DFT results

With GGA-PBEsol, we obtain for L-Mg2NF a formation energy from the elements of -1.9 eV per atom. With MACE-MPA-0 (machine-learned potential), we obtain for Co4NiAl5 in P4/mmm a formation energy from the elements of -0.6 eV per atom.